compound	space group	case	theory	remark	calculated E$_{gap}$ [eV]
TiSi$_{2}$O$_{6}$	#5	-	HSEsol	-	6.07
otavite (CdCO3)	R-3c	+1.5% biaxial strain in the (0001) plane	HSE06@PBE	-	4.55
HfSiC$_{2}$	#160	under +3.38% shear between [11$\bar{2}$0] and [1$\bar{1}$00]	LDA (VWN)	doubtful: the k-points may have missed a band edge, or a crossing of bands	1.05
cubic cobalt zirconium hexafluoride	#225	+2% isotropic strain within the (110) plane	HSE03	-	3.97
SnSi$_{2}$CO$_{8}$	#115	-	SCAN	-	3.74
In$_{2}$SbP	#115	at the lattice parameters of In$_{2}$AsP	r2SCAN0+D4	-	1.45
B2 RuGa	#221	-	revTPSS	-	0.00
SnGeSiN$_{4}$	#6	(001) biaxial strain, ε$_{∥}$ = +2%, ε$_{⊥}$ = 0	HSE06@PBE	-	2.52